Computed values

With PBE, we obtain for a neutral N vacancy (next to 6 Al) in Al3InN4 in Pm-3m (32-atom cell, from the pure elements) an E_f of 5.36 eV.
Calculations on a neutral O vacancy defect (v_O) (next to 2 Si) in monoclinic GeSiN2O in Cm (30-atom cell, from the pure elements) with PBE (remark: doubtful) yield an E_f of 5.60 eV.